We ran r²SCAN+rVV10 on a (111)-oriented SrTiO3/SrSnO3 perovskite superlattice (alternating 3 and 1 cation planes, zero stress) (remark: not checked against measurements) and found that its E_form from 0.75 perovskite-type SrTiO3 and 0.25 perovskite-type SrSnO3 is 34.6 meV per formula unit.